First-principles data

Compound & Space group & Case & Functional & Remark & Result & expt. \\
\hline
PtO & P42/mmc & - & r2SCAN meta-GGA & - & magnetic moment 0.00 μB/atom & - \\
BaTe3 & P-421m & gap: HSE06, wavelength: 589, thickness: 500 & HSE06 (with r2SCAN's spin-orbit coupling added) & - & calculated band gap with SOC 1.40 eV; calculated difference between the minimum direct and fundamental band gaps including spin–orbit coupling 0.05 eV & - \\
BaIn2O4 & P21/c & - & Meep, on r2SCAN with the gap of HSE06 & - & efficiency of one zone of a flat lens at a wavelength of 532 nm 30.4 % & - \\
VWMnCo9 & R3m & - & r2SCAN meta-GGA & - & shear modulus G 61 GPa; Young's modulus 167 GPa & - \\
AsCu3Mg2O6 & R-3c & - & HSE06 hybrid DFT & - & calculated band gap Eg 2.57 eV & - \\
AlGe3Y2(201) surface & Pnma & - & r2SCAN meta-GGA & - & γ_surf 0.92 J/m^2 & - \\
spiroffite-type Co2O8Te3 & - & - & r2SCAN+U & without scattering by spins & lattice thermal conductivity along the a axis at 300 K from the Boltzmann transport equation with r2SCAN+U 2.68 W/m-K; b-axis κL at 300 K from the phonon BTE with r2SCAN+U 2.45 W/m-K; c-axis lattice thermal conductivity at 300 K from the Boltzmann transport equation with r2SCAN+U 2.83 W/m-K; largest eigenvalue of κ_lat (r2SCAN+U, phonon BTE, T = 300 K) 3.04 W/m-K; average lattice thermal conductivity of the isotopically pure crystal at 300 K (BTE, r2SCAN+U) 2.63 W/m-K & - \\
C3Hf4N & Pm-3m & - & r2SCAN meta-GGA & - & heat of formation -1.36 eV/atom & - \\
RhAsS & P213 & carriers: electrons & HSE06 with spin-orbit coupling where it matters, at 300 K & - & n-type DOS effective mass md* at the HSE06 level 5.92 m₀ & - \\
ordered MgSe0.5S0.5 & R-3m & temperature: 900, bands: hse06, carriers: electrons, doping: 19 & AMSET without the carriers' screening of phonons (r2SCAN's bands fitted to HSE06's, with spin-orbit coupling) & - & AMSET-calculated electron mobility μe at 900 K 14 cm²/Vs; AMSET electron mobility along the second-best axis at 900 K 14 cm²/Vs; ratio of POP to total scattering rate for electrons in the pristine crystal at T = 900 K 96 %; electron POP scattering rate at 900 K (undoped crystal) 351.2 per ps; AMSET carrier mobility at an n-type doping level of 10¹⁹ cm⁻³ and T = 900 K 14 cm²/Vs; electrical conductivity σ calculated with AMSET for 10¹⁹ cm⁻³ electron doping at 900 K 22 S/cm & - \\
Ca3S4Zn & P-43m & - & r2SCAN meta-GGA & - & ρ 2.34 g/cm^3; energy above the convex hull of competing phases 301 meV atom⁻¹; energy of cohesion 4.23 eV/atom & - \\
Al2SiO5 & Pnnm & temperature: 300 & Boltzmann equation in PET-MAD, on a structure that the potential relaxed and DFT didn't & - & relative coherence contribution to the lattice thermal conductivity at 300 K (BTE, machine-learned potential) 7.67 %; four-phonon scattering rate normalized to the total rate for heat-carrying phonons at 300 K (BTE with MLP force constants) 4.4 %; phonon mean-free-path at a normalised accumulated thermal conductivity of 0.5 at 300 K (Peierls–Boltzmann equation, ML interatomic potential) 47.9 nm; MLIP lattice thermal conductivity in the a direction at 300 K from the phonon BTE 7.42 W/m-K; MLIP-based phonon thermal conductivity in the b direction at 300 K from Boltzmann transport theory 13.07 W/m-K; κL along c at 300 K (MLIP-BTE) 11.14 W/m-K & thermal conductivity = 7.57 W/(m K) (andalusite, 298 K, natural), thermal conductivity = 11 W/(m K) (andalusite, single crystal, 273 K, crystal orientation unknown) \\
D022 NbNi3 & - & - & r2SCAN meta-GGA & - & width of the spectral range with hyperbolic behavior 0.00 eV; chroma in the L*a*b* color space 2; lightness index L* 82; redness (a*) -1; b* color value (+ yellow, − blue) -2; minimum principal-axis plasma energy ħω_p,min 3.54 eV & - \\
Sr2Au3In4 & P-62m & - & r2SCAN meta-GGA & - & mean interband contribution to Im ε between 800 and 2500 nm 44.3; ⟨σ_abs⟩/V over the 700–1350 nm band for a small sphere in H₂O 5.55 μm² per μm³; ⟨σ_abs⟩/V over the 400–700 nm band for a small sphere in H₂O 17.3 μm² per μm³ & - \\
O4SnZr & P2/c & - & HSEsol & - & calculated band gap Eg 5.36 eV & - \\
BaRuO4 & P21/c & - & r2SCAN meta-GGA & - & heat of formation -1.81 eV/atom & - \\